Crystal	Symmetry	Method	Remark	Result	measured
trigonal CaLaPt2Zn2	P-3m1	PBEsol	-	Voigt–Reuss–Hill shear modulus 18.06 GPa; VRH Young's modulus 49.96 GPa; single-crystal elastic constant C11 139.2 GPa; single-crystal elastic constant C12 113.4 GPa; single-crystal elastic constant C13 57.20 GPa; single-crystal elastic constant C33 54.60 GPa	-
In6As2Se3S	C2	PET-MAD-S 1.6 (machine-learned potential)	-	Voigt–Reuss–Hill shear modulus 29.55 GPa; VRH Young's modulus 75.56 GPa; ω_max(Γ) of the simulation cell 174.2 cm^-1; polycrystalline Poisson's ratio ν (Hill average) 0.279; longitudinal sound speed in the polycrystalline material 3.874 km s⁻¹; isotropic aggregate V_S 2.146 km s⁻¹	-
B4PAs2Sb	Pmm2	PBEsol	-	Voigt–Reuss–Hill shear modulus 120.4 GPa; VRH Young's modulus 278.8 GPa; polycrystalline Poisson's ratio ν (Hill average) 0.158; estimated Vickers hardness (empirical correlation) 18.18 GPa; longitudinal sound speed in the polycrystalline material 7.619 km s⁻¹	-
CuAu-type CuInTe2	-	PET-OMAD-S (machine-learned potential)	-	Voigt–Reuss–Hill shear modulus 17.44 GPa; VRH Young's modulus 46.70 GPa; single-crystal elastic constant C11 77.15 GPa; single-crystal elastic constant C12 25.48 GPa; single-crystal elastic constant C13 42.40 GPa; single-crystal elastic constant C33 60.98 GPa	CuInTe2 (chalcopyrite, I-42d): Young's modulus 64 GPa (ultrasound)
tetragonal MoTa2NbC4	P4/mmm	SevenNet-l3i5 (machine-learned potential)	-	Voigt–Reuss–Hill shear modulus 137.0 GPa; VRH Young's modulus 359.3 GPa; single-crystal elastic constant C11 499.5 GPa; single-crystal elastic constant C12 297.4 GPa; single-crystal elastic constant C13 151.3 GPa; single-crystal elastic constant C33 660.4 GPa	-
Ba2TeSe2S	P1	PBEsol	-	Voigt–Reuss–Hill shear modulus 11.20 GPa; VRH Young's modulus 30.26 GPa; ω_max(Γ) of the simulation cell 336.1 cm^-1; polycrystalline Poisson's ratio ν (Hill average) 0.351; longitudinal sound speed in the polycrystalline material 3.128 km s⁻¹; isotropic aggregate V_S 1.499 km s⁻¹	-
YSc2AlN4	Pmmm	PET-OMAD-S (machine-learned potential)	-	Voigt–Reuss–Hill shear modulus 135.3 GPa; VRH Young's modulus 330.0 GPa; polycrystalline Poisson's ratio ν (Hill average) 0.219; longitudinal sound speed in the polycrystalline material 8.843 km s⁻¹; isotropic aggregate V_S 5.302 km s⁻¹; Debye temperature (elastic) 778.4 K	-
tetragonal TiAuIn2	P4/mmm	SevenNet-0 (machine-learned potential)	-	Voigt–Reuss–Hill shear modulus 13.39 GPa; VRH Young's modulus 38.29 GPa; single-crystal elastic constant C11 105.9 GPa; single-crystal elastic constant C12 82.04 GPa; single-crystal elastic constant C13 82.87 GPa; single-crystal elastic constant C33 108.1 GPa	-
orthorhombic Mg2NiN2	Fmmm	SevenNet-l3i5 (machine-learned potential)	-	Voigt–Reuss–Hill shear modulus 44.71 GPa; VRH Young's modulus 117.0 GPa; ω_max(Γ) of the simulation cell 706.2 cm^-1; polycrystalline Poisson's ratio ν (Hill average) 0.308; longitudinal sound speed in the polycrystalline material 6.453 km s⁻¹; isotropic aggregate V_S 3.398 km s⁻¹	-
trigonal BeHg2Te3	P3m1	PET-MAD-S 1.6 (machine-learned potential)	-	Voigt–Reuss–Hill shear modulus 16.40 GPa; VRH Young's modulus 43.61 GPa; single-crystal elastic constant C11 61.29 GPa; single-crystal elastic constant C12 29.57 GPa; single-crystal elastic constant C13 29.58 GPa; single-crystal elastic constant C33 89.93 GPa	-
orthorhombic HfSnGe2O8	Cmmm	PET-MAD-S 1.6 (machine-learned potential)	-	Voigt–Reuss–Hill shear modulus 123.2 GPa; VRH Young's modulus 313.3 GPa; polycrystalline Poisson's ratio ν (Hill average) 0.271; longitudinal sound speed in the polycrystalline material 7.327 km s⁻¹; isotropic aggregate V_S 4.106 km s⁻¹; Debye temperature (elastic) 615.5 K	-
Ni2Cu3Al2	C2/m	MACE-MPA-0 (machine-learned potential)	-	Voigt–Reuss–Hill shear modulus 52.68 GPa; VRH Young's modulus 140.7 GPa; ω_max(Γ) of the simulation cell 336.6 cm^-1; polycrystalline Poisson's ratio ν (Hill average) 0.336; longitudinal sound speed in the polycrystalline material 5.463 km s⁻¹; isotropic aggregate V_S 2.718 km s⁻¹	-
orthorhombic HfZr5AuSn	Pmm2	PET-OMat-S (machine-learned potential)	-	Voigt–Reuss–Hill shear modulus 60.38 GPa; VRH Young's modulus 153.0 GPa; ω_max(Γ) of the simulation cell 247.7 cm^-1; formation energy referenced to the Pm-3 phases of Zr6AuSn and Hf6AuSn 1.633 meV/atom; polycrystalline Poisson's ratio ν (Hill average) 0.267; longitudinal sound speed in the polycrystalline material 4.553 km s⁻¹	-
VFe4AlSn2	R-3m	PET-OMat-S (machine-learned potential)	-	Voigt–Reuss–Hill shear modulus 83.49 GPa; VRH Young's modulus 217.4 GPa; single-crystal elastic constant C11 299.5 GPa; single-crystal elastic constant C12 125.2 GPa; single-crystal elastic constant C13 123.3 GPa; single-crystal elastic constant C33 302.0 GPa	-
hexagonal BaZnSi	P-6m2	HSE12	-	Voigt–Reuss–Hill shear modulus 35.32 GPa; VRH Young's modulus 84.72 GPa; single-crystal elastic constant C11 108.7 GPa; single-crystal elastic constant C12 25.83 GPa; single-crystal elastic constant C13 17.68 GPa; single-crystal elastic constant C33 86.59 GPa	-
tetragonal SnHg4Se5	I-4	MACE-MPA-0 (machine-learned potential)	-	Voigt–Reuss–Hill shear modulus 2.28 GPa; VRH Young's modulus 6.70 GPa; single-crystal elastic constant C11 35.49 GPa; single-crystal elastic constant C12 31.84 GPa; single-crystal elastic constant C13 29.58 GPa; single-crystal elastic constant C33 38.35 GPa	-
tetragonal HfPtAg2	I4/mmm	MACE-MPA-0 (machine-learned potential)	-	Voigt–Reuss–Hill shear modulus 51.86 GPa; VRH Young's modulus 139.8 GPa; single-crystal elastic constant C11 217.1 GPa; single-crystal elastic constant C12 167.7 GPa; single-crystal elastic constant C13 108.3 GPa; single-crystal elastic constant C33 197.0 GPa	-
Na2Au2Ba2Te3Se	P1	PET-OMat-S (machine-learned potential)	-	Voigt–Reuss–Hill shear modulus 8.02 GPa; VRH Young's modulus 21.54 GPa; ω_max(Γ) of the simulation cell 211.8 cm^-1; formation energy referenced to the P2/c phases of NaAuBaSe2 and NaAuBaTe2 3.860 meV/atom; polycrystalline Poisson's ratio ν (Hill average) 0.343; longitudinal sound speed in the polycrystalline material 2.465 km s⁻¹	-
tetragonal LaIrAl6	P4/mmm	PET-MAD-S 1.6 (machine-learned potential)	-	Voigt–Reuss–Hill shear modulus 57.62 GPa; VRH Young's modulus 143.6 GPa; single-crystal elastic constant C11 176.6 GPa; single-crystal elastic constant C12 39.95 GPa; single-crystal elastic constant C13 63.38 GPa; single-crystal elastic constant C33 160.8 GPa	-
CsKPbF6	P312	SevenNet-l3i5 (machine-learned potential)	-	Voigt–Reuss–Hill shear modulus 6.15 GPa; VRH Young's modulus 16.19 GPa; single-crystal elastic constant C11 28.32 GPa; single-crystal elastic constant C12 18.09 GPa; single-crystal elastic constant C13 9.50 GPa; single-crystal elastic constant C33 14.32 GPa	-
tetragonal ZrTa2Mo	P4/mmm	EAM (force field)	doubtful: it relaxed to a cell whose proportions differ from the given one's by over 8%	Voigt–Reuss–Hill shear modulus 62.74 GPa; VRH Young's modulus 168.3 GPa; single-crystal elastic constant C11 226.6 GPa; single-crystal elastic constant C12 157.3 GPa; single-crystal elastic constant C13 148.1 GPa; single-crystal elastic constant C33 234.1 GPa	-
tetragonal LaPtAl3	I4mm	PET-OMAD-S (machine-learned potential)	-	Voigt–Reuss–Hill shear modulus 36.29 GPa; VRH Young's modulus 95.78 GPa; single-crystal elastic constant C11 122.2 GPa; single-crystal elastic constant C12 61.18 GPa; single-crystal elastic constant C13 72.56 GPa; single-crystal elastic constant C33 146.2 GPa	-
NbIrCuAl	F-43m	LDA	-	Voigt–Reuss–Hill shear modulus 31.39 GPa; VRH Young's modulus 90.01 GPa; single-crystal elastic constant C11 232.6 GPa; single-crystal elastic constant C12 223.2 GPa; single-crystal elastic constant C44 83.39 GPa; polycrystalline Poisson's ratio ν (Hill average) 0.434	-
trigonal In2GaAl3P6	P3m1	PET-OMat-S (machine-learned potential)	-	Voigt–Reuss–Hill shear modulus 39.88 GPa; VRH Young's modulus 100.9 GPa; single-crystal elastic constant C11 126.8 GPa; single-crystal elastic constant C12 48.95 GPa; single-crystal elastic constant C13 35.62 GPa; single-crystal elastic constant C33 151.9 GPa	-